compound; space group; case; functional; remark; result; experiment
Y3O4Br; Cmcm; F on O's site, site 4c at 0 0.57 0.25; r2SCAN with HSE06 band edges; further charges may be stable; "unpaired electron number in the q = +1 state 0.00; unpaired electron number in the q = 0 state 1"; -
zinc-blende ZnSe; -; H-H pair (Hᵢ–Hᵢ); hybrid DFT (HSE06); -; "pairing energy (energy cost of separating the pair) for (Hᵢ-Hᵢ)⁺² formed from Hᵢ⁺¹ + Hᵢ⁺¹ -0.40 eV; pairing energy (energy cost of separating the pair) for (Hᵢ-Hᵢ)⁰ formed from Hᵢ⁻¹ + Hᵢ⁺¹ 2.68 eV"; -
alpha-BeO; -; vacancy-vacancy pair (V_{O}–V_{O}); hybrid DFT (HSE06); v_O–v_O(-4) may not be converged; pairing energy (energy cost of separating the pair) for (V_{O}-V_{O})⁻⁴ formed from V_{O}⁻² + V_{O}⁻² 0.66 eV; -
rock-salt HgTe; Fm-3m; (210) surface, ending in HgTe over HgTe; r2SCAN+rVV10; -; work function φ 4.9 eV; HgTe (F-43m): work function = 5.9 eV
Zr-Fe compound Zr₂Fe; I4/mcm, no. 140; (110) slab, terminated by Zr over 2 Fe and, on the other side, terminated by 2 Zr over Zr; DFT (r2SCAN); -; "mean surface energy γ 1.83 J/m2; half the trace of the mean surface stress tensor (tensile positive) 0.2 N/m"; -
Sb₂S₃; C2/m, no. 12; substitutional Te impurity at the Sb site (Te_{Sb}), site 4i at 0.13 0 0.49; r2SCAN+rVV10 with HSE06 band edges; -; "transition level ε(+1/−1) measured from the VBM 1.02 eV; transition level ε(+1/−1) measured down from the CBM 0.59 eV"; -
NiSnBi; R-3m; -; r2SCAN+rVV10; -; "nearest-neighbour bond length d(Ni–Sn) 2.56 Å; nearest-neighbour bond length d(Ni–Bi) 2.77 Å"; -
IrO2; P42/mnm; dilute Pd solute; DFT (r2SCAN); it replaces Ir; "enthalpy of dissolution per solute atom at saturation 0.93 eV; misfit volume ΔV 0.3 Å³ per solute atom"; -
monoclinic HfO₂; P2₁/c, no. 14; In-Si pair (In_{Hf}–Si_{Hf}); hybrid DFT (HSE06); the host may rearrange around In_Hf–Si_Hf(+1); net magnetic moment of the defect with charge +1 2 Bohr magnetons; -
Hf₃O₃N₂; Cm, no. 8; substitutional Cl impurity at the O site (Cl_{O}), site 2a at 0.81 0 0.32; hybrid DFT (HSE06); -; "transition level ε(+1/0) measured from the VBM 3.68 eV; transition level ε(+1/0) measured down from the CBM 0.75 eV; transition level ε(0/−1) measured from the VBM 3.87 eV; transition level ε(0/−1) measured down from the CBM 0.56 eV"; -
AgNbO(SeO3)2; Cmcm; (110) surface, ending in O over half a plane of Ag, Se and 3 O, from the bulk band edges; hybrid DFT (HSE06); -; valence band maximum below the vacuum level 6.9 eV; -
L12 Fe3Ga; Pm-3m; neutral Ga vacancy, Ga-rich; DFT (r2SCAN); -; ΔEf 2.7 eV; -
La3P2Te; P-3m1; (0001) surface, ending in half a plane of Te over La; r2SCAN+rVV10; -; work function φ 4.6 eV; -
SrCaYBiO6; P-1; (100) surface, ending in O over O, O and Ca2YBi, from the bulk band edges; hybrid DFT (HSE06); -; valence band maximum below the vacuum level 7.0 eV; -
Fe-Co-Al compound Fe₂CoAl; Immm, no. 71; (112) slab, terminated by Fe₂CoAl over Fe₂CoAl; DFT (r2SCAN); -; work function φ 4.7 eV; -
monoclinic RuP₄; -; neutral P vacancy (V_{P}), site 4e at 0.22 0.19 0.75, P-rich; DFT (r2SCAN); -; ΔEf 3.0 eV; -
WCrLa₃O₆S₃; P6₃/m, no. 176; (112̄0) slab, terminated by half a layer of La over S, from the bulk band edges; hybrid DFT (HSE06); -; E_vac − E_CBM 1.7 eV; -
SmOF; R3̄m, no. 166; native F interstitial (Fᵢ), in the growth that favours it most; r2SCAN with HSE06 band edges; -; "E_f(q = +1, EF = E_VBM) 0.46 eV; E_f(q = -1, EF = E_VBM) 3.26 eV"; -
WSe₁.₅Te₀.₅; P6₃/mmc, no. 194; statistically disordered mixed crystal; r2SCAN+rVV10; -; "ΔH_mix 14.5 meV per atom; interaction parameter Ω 0.116 eV per shared site; volumetric mass density 9.17 g cm⁻³; volume in excess of the Vegard's law prediction 1.1 %"; -
zinc beryllium selenide Zn₃BeSe₄; P4̄3m, no. 215; Zn vacancy (V_{Zn}), in the growth that favours it most; r2SCAN with HSE06 band edges; further charges may be stable; "E_f(q = +2, EF = E_VBM) 1.81 eV; E_f(q = 0, EF = E_VBM) 2.19 eV; E_f(q = -1, EF = E_VBM) 2.47 eV; E_f(q = -2, EF = E_VBM) 3.60 eV"; -
C10H4O4Pb; P-1; (101) surface, ending in PbO over PbH8C19O5; r2SCAN+rVV10; -; "outward displacement of the outermost Pb atoms relative to the slab centre -0.08 Å; outward displacement of the outermost O atoms relative to the slab centre -0.03 Å"; -
zirconium platinum silicide ZrPtSi; Pnma, no. 62; dilute Cu dopant; DFT (r2SCAN); it replaces Pt; "enthalpy of dissolution per solute atom at saturation 0.17 eV; misfit volume ΔV -2.1 Å³ per solute atom"; -
langasite-type TaGa₃Ba₃Si₂O₁₄; -; -; DFT (r2SCAN); -; ΔEf -2.9 eV/atom; -
pyrochlore Ru₂Y₂O₇; -; (110) slab, terminated by half a layer of YRu over 2 O, from the bulk band edges; hybrid DFT (HSE06); -; E_vac − E_CBM 3.7 eV; -